DFT results

InGaZnO4 (R3m) with Si on 25% of the Zn sites (3.1×10²¹ cm⁻³), crystal with Ga and Zn in separate layers, periodic array of neutral dopants, at the undoped r2SCAN lattice, no spin-orbit coupling; LAK on r2SCAN geometries (remark: not checked against measurements); dopant scattering potential for electrons (rms matrix element times cell volume, between states 1.12 Å⁻¹ apart and 2.69 eV from the band edge): 16 eV Å³
Rh(CH3)(CO)2* fragmentation step giving Rh(CO)2* + CH3* on a RhAl(110) slab with an Al/Rh mixed termination; RPBE//rev-vdW-DF2; activation barrier from the adsorbed reactant: 0.65 eV
silicon (Si), Mn_Si center, charge +1, spin 1, about Td symmetry, nucleus: Si with 4 Si at 2.35 to 2.36 Å, 3.88 Å from the atom with the most spin, mean of 12 alike; HSE06 (remark: may be spin-contaminated); net spin on the atom (in its Voronoi cell): -0.018 electrons; net s spin on the atom (in its PAW sphere): 0.001 electrons; net p spin on the atom (in its PAW sphere): -0.006 electrons; net d spin on the atom (in its PAW sphere): -0.002 electrons
amorphous InGaZnO4 with a low mass density of 4.75 g cm⁻³, O atom (bonded to 1 In, 1 Ga and 1 Zn; 3.42 Å from the defect) at an O vacancy (charge +2; the missing O was bonded to 1 Ga and 2 Zn; nearest metals Ga at 2.5 Å, Zn at 2.8 Å, Zn at 2.9 Å, In at 3.0 Å and Ga at 3.7 Å); HSE06 on r2SCAN geometries (remark: such values missed their lab check; a learned potential made the glass); quadrupole coupling C_Q of ¹⁷O: 5.13 MHz
CoSi2 (Fm-3m), fluorite-type structure, under a constant hydrostatic tension of 2 GPa, in tension along [111], other stresses relaxed, stress and strain counted from the hydrostatic state; r²SCAN (remark: the structure may change to another form before the highest stress; past the first instability in r2SCAN); lowest phonon frequency (over a small supercell's wavevectors without the translations, negative if imaginary, at 25% tensile strain): -1.35 THz; lowest phonon frequency (over a small supercell's wavevectors without the translations, negative if imaginary, at 30% tensile strain): -3.58 THz
attack of HF2⁻ on Si(OH)3-CH2CH2SiH3 (a cluster representing SiC or SiCO) with Si–C cleavage in water, 3 additional explicit water molecules, 1 M etchant, direct pathway without adduct formation; ωB97M-V/C-PCM//B3LYP-D4 (remark: this method missed its lab check); Gibbs energy of the reactant complex relative to the separated reactants (25 °C): 7.4 kJ/mol; Gibbs energy of the transition state relative to the separated reactants (Si-F forms, Si-C breaks and H transfer, 25 °C): 165.2 kJ/mol; Gibbs energy of the product complex relative to the separated reactants (25 °C): -93.7 kJ/mol
SiC adsorbate on Rh(111); rev-vdW-DF2; shortest bond from adsorbate C to surface Rh: 1.90 Å; shortest bond from adsorbate Si to surface Rh: 2.35 Å; C-Si bond length within the adsorbate: 1.93 Å
reaction Ir(acac)3* → Ir(CH3C(O)CC(CH3)O)(acac)2* + H* on Ir(111) precovered with 23.6 B per nm², 1.61 nm² cell, acac: acetylacetonate; harmonic transition-state theory on rev-vdW-DF2 (remark: this method missed its lab check on clean surfaces' barriers; the surface itself rearranges; the layer rearranges into a higher form than its reference, and a lower one may exist; the search may have missed a lower arrangement of the layer); log10 of the backward rate constant in s⁻¹ (300 °C, per site at unit coverages): -26.2
bimolecular gas-phase abstraction step CH3 + RhCl(CO)2 → CH3Cl + Rh(CO)2; transition-state theory with Eckart tunneling on r2SCAN-D4//ωB97X-D3(BJ) (remark: not checked against measurements; the pair may be trapped as a complex); log10 of the rate constant in cm³ molecule⁻¹ s⁻¹ (100 °C, high-pressure limit): -18.4; log10 of the rate constant in cm³ molecule⁻¹ s⁻¹ (200 °C, high-pressure limit): -16.9; log10 of the rate constant in cm³ molecule⁻¹ s⁻¹ (300 °C, high-pressure limit): -16.1; log10 of the rate constant in cm³ molecule⁻¹ s⁻¹ (400 °C, high-pressure limit): -15.7
W(110) (clean surface), ordered monolayer of the phosphonic acid C8H19O3P (R-PO(OH)2 → RPO3* + H2, R = octyl), 1-molecule cell, 4.72 molecules/nm²; rev-vdW-DF2; number of gauche bonds in the tails: 0 per cell; mean number of bonds to the surface: 3 per molecule; mean bond length from the molecule's O to the surface's W: 2.05 Å
thermal ALD of Mo on Mo(110) from MoOCl4, then CH3CH(CH3)OH, doses: 10 Pa for 2 s then 100 Pa for 10 s, with 5 s purges; a mean-field microkinetic model on RPBE//rev-vdW-DF2 (worse than guessing on published processes) (remark: this model missed its lab check; saturation is unsure, as dense layers rebuild the surface; no growth of Mo, with solid Mo4O11 favoured; that may be false, as this functional puts deposition too far uphill); net Mo growth per cycle (100 °C): 0.00 atoms/nm²; net Mo growth per cycle (200 °C): 0.00 atoms/nm²; net Mo growth per cycle (300 °C): 0.00 atoms/nm²; net Mo growth per cycle (400 °C): 0.00 atoms/nm²
amorphous HfO2 surface bearing 6.7 OH groups per nm², reaction [C2H5O]* + MoCl5 → Cl* + [C2H5O]MoCl4 at a full inhibitor layer of ethanol (bound by EtOH + OH* → C2H5O* + H2O; 5.9 per nm²), 1.19 nm² of surface per supercell; HSE06-D3(BJ)//r2SCAN+rVV10 (remark: not checked against measurements; an unconfirmed saddle; its electronic state is in doubt; one patch of a glass that a learned potential made); activation barrier (from the adsorbed state): 1.10 eV
aqueous conversion of [Cu(C3H2O4)(H2O)2]⁻ (T-shaped, singlet, ligand bound by 1 carboxyl O) to [Cu(C3H2O4)(H2O)]⁻ (T-shaped, singlet, ligand bound by 2 carboxyl O), balanced by liquid water; ligand, in any protonation state: malonate; ωB97M-V/SMD//B3LYP-D4 with 12 explicit outer waters and a learned potential's vibrations (remark: not checked against measurements; unsure by about 10 kJ/mol); standard Gibbs energy change at 25 °C: 10.0 kJ/mol
(103)[010] symmetric tilt grain boundary in MoSi2 with the C11b structure; PBEsol (remark: not checked against measurements); work of separation: 4.33 J/m²
adsorbate-free Ru (0001) facet, F atom (in F5W; bonded to W) of the adsorbed product of the step WF6 → WF5* + F*, θ = 0.99 nm⁻²; PBEsol ΔSCF on r2SCAN+rVV10 geometries (remark: not checked against measurements; the product may have lower forms); core-level F 1s binding-energy shift (relative to F bonded to W in gaseous WF6, after adding the adsorbate-free surface's work function): -3.76 eV
amorphous SiO2 bearing 4.1 OH groups per square nanometer, surface O atom (bonded to Si, and to Mo of the adsorbate; 0.5 Å below the adsorbate-free surface's top heavy atom; one of 2 alike) beside the adsorbed product of the step O-H* + O-MoOCl3* → (O)2MoOCl2* + HCl (earlier: MoOCl4 binds at O-H and loses Cl as HCl), θ = 0.69 nm⁻²; r2SCAN+rVV10 (remark: one small patch, and a learned potential made the glass; the surface is metastable, as it has a lower form; the product may have lower forms); bond length O-Si: 1.63 Å; bond length O-Mo (to the adsorbate): 1.87 Å
gas-phase dissociation SiCl3(NHMe)⁻ → SiCl3 + NHMe⁻; ωB97M-V//ωB97X-D3(BJ) (remark: not checked against measurements); dissociation energy at 0 K: 4.37 eV
SiH3Cl* dissociation to SiH3* + Cl* over the Ru/Si-terminated CsCl-type RuSi(110) slab; optB88-vdW//rev-vdW-DF2 (remark: not checked against measurements); reaction energy (each species adsorbed separately): 0.29 eV
first intermediate along the pathway for aqueous Si–O cleavage by HF in SiO2 modeled as the Si(OH)F2-OSiH3 cluster, 3 further explicit waters, etchant at 1 mol/L, associative path; at this point: adduct; ωB97M-V/SMD//B3LYP-D4; Si-O Wiberg bond order (bond to the leaving group): 0.65; intrinsic atomic orbital charge on the central Si: 2.00 e; intrinsic atomic orbital charge on the leaving O: -1.01 e
transition state for conversion of ZrCl4 and N2H4 into Zr(NH2NH)Cl3 and HCl by homogeneous vapor-phase protonolysis, singlet-state reaction; ωB97X-D3(BJ); Zr-Cl distance (breaking bond): 3.03 Å; Zr-Cl Mayer bond order (breaking bond): 0.24; H-N distance (breaking bond): 2.26 Å; H-N Mayer bond order (breaking bond): 0.02; Zr-N distance (forming bond): 2.05 Å; Zr-N Mayer bond order (forming bond): 1.26
Pt(OH)6²⁻ (aq), singlet octahedral complex; ωB97M-V/SMD//B3LYP-D4 with no outer waters; HOMO energy: -9.100 eV; LUMO energy (may be a diffuse state): 0.938 eV; continuum solvation energy: -931.5 kJ/mol; dipole moment (about the center of mass): 0.03 D
β-Si3N4(0001) with 6.0 OH and 6.0 NH per nm², carrying the product of Ru(dmbd)(CO)3 → Ru(dmbd)(CO)2* + CO, reaction Ru(dmbd)(CO)2* + H2 → RuH(CO)2(dmbd·H)*, 1.50 nm² cell, gas at 10 Pa; transition-state theory on HSE06-D3(BJ)//r2SCAN+rVV10 (remark: not checked against measurements; a lower path may exist; the saddle may be that of another motion; the slab has a lower form); log10 of the rate constant of the reaction from the adsorbed state in s⁻¹ (250 °C): 5.5
LiF(100) surface, reaction Li* + F* + HNMe2(g) → Li vacancy + Li(NMe2)(g) + HF(g) at a top Li atom (originally bonded to 5 F), periodic surface cell, 1.18 nm² in area; RPBE//r2SCAN+rVV10 (remark: r2SCAN+rVV10 missed its lab check on which materials etch); overall reaction energy per atom removed: 4.93 eV
gaseous ZrCp(OH)⁻, quartet, anion of: (cyclopentadienyl)(hydroxo)zirconium; B2GP-PLYP-D3(BJ)//ωB97X-D3(BJ) (remark: a ground state's spin is unsure); electronic energy of the doublet relative to the quartet: 0.03 eV